[r2SCAN] B2 Gd1 Ru2 [Fddd, no. 70], (001) face, d_slab = 7.3 Å: magnetic moment = 1.4 Bohr magnetons per atom
[MS0] S7 Te1 V1 W3 [P3m1, no. 156], Te_{S}⁰ defect (site 2 of 7), supercell size: 36 atoms: density of electronic states g(E) within roughly 0.4 eV on either side of the Fermi level = 0.119 states/eV per atom, spin polarization near the Fermi level = -51.72 %, net μ_spin per cell = 3 μB, largest on-site spin moment = 0.923 μB
[HSE06] Hg4 Mg2 Se3 Te3 [P1, no. 1]: theoretical largest E_g near the Fermi energy = 0.479 eV, theoretical gap between the highest occupied and lowest unoccupied levels = 0.479 eV
[r2SCAN] Pd8 W1 [I4/mmm, no. 139], (110) face, d_slab = 11.6 Å: density of electronic states g(E) within roughly 0.2 eV on either side of the Fermi level = 0.751 states/eV per atom